Computed values

compound; space group; case; method; remark; result
Cl₃I₃K₂Re; Fmm2, orthorhombic; -; RPBE; -; magnetic moment 0.33 μB per atom
Ta3WO8; C2/m; -; LDA; -; electronic density of states near the Fermi level (within about 0.4 eV) 0.406 states/eV per atom
ordered In₀.₅Ga₀.₅Se; R3m, rhombohedral; freestanding sheet, 1-layer; LDA; -; cleavage energy 0.23 J/m^2
CrCuS₂; R3m, rhombohedral; (112̄0) facet, thickness t = 6.9 Å; PBEsol; -; largest atomic spin magnetic moment 2.897 Bohr magnetons
SSeSn; C2/m, monoclinic; -; PET-MAD-S 1.6+D3(BJ) (machine-learned potential); -; formation enthalpy -0.52 eV/atom
NiPdSi₂; P2₁/m, monoclinic; (001) facet, thickness t = 17.8 Å; r2SCAN; -; electronic density of states near the Fermi level (within about 0.2 eV) 0.360 states/eV per atom
Al₂InSb₃; I4̄m2, tetragonal; (100) facet, thickness t = 8.9 Å; r2SCAN+D4; -; computed smallest direct gap 1.282 eV
Cr₂SSeTe₄V; -; freestanding sheet; PET-OMat-S (machine-learned potential); not the ground state; E_mix (reference: VCr₂Se₂Te₄ and VCr₂S₂Te₄ sheets of the same type) 0.370 meV per atom
OS₂Sb₂; -; freestanding sheet; HSE06+D3(BJ); -; computed band gap 2.74 eV
ordered Hg₀.₅Zn₀.₅S; P3m1, trigonal; -; PET-MAD-S 1.6 (machine-learned potential); -; lowest Γ-point phonon frequency excluding acoustic modes (imaginary reported as negative) 37.71 cm⁻¹
NiPtSi₂; Pmc2₁, orthorhombic; -; PBE; -; mean atomic volume 13.8 Å³ per atom
AsGa₃N₂; Cmc2₁, orthorhombic; (110) facet, thickness t = 10.3 Å; PBEsol; -; surface formation energy 0.91 J/m^2
SeSnTe; -; iodine replacing selenium (I_Se) in a sheet, 25% I doping; PBEsol; -; "vertical height h between the lowest and highest atoms 3.832 angstrom; doped-site bond distance d_avg, averaged over the 3 nearest neighbours 3.129 angstrom; areal strain based on area per atom 4.661 %"
CNb₂Sn MAX phase; P6₃/mmc, hexagonal; nitrogen replacing carbon (N_C), 25% N doping; LDA; -; electronic density of states near the Fermi level (within about 0.4 eV) 0.524 states/eV per atom
MoSeTe₃Ti; P3m1, trigonal; phosphorus replacing selenium (P_Se), substitution level 1/4; rev-vdW-DF2; -; "lattice constant a 3.557 angstrom; cell parameter along the c axis 13.57 angstrom; doped-site bond distance d_avg, averaged over the 3 nearest neighbours 2.431 angstrom; volume change per atom -0.721 %"
AuGa; Pnma, orthorhombic; (100) facet, thickness t = 6.2 Å; LDA; -; electronic density of states near the Fermi level (within about 0.2 eV) 0.355 states/eV per atom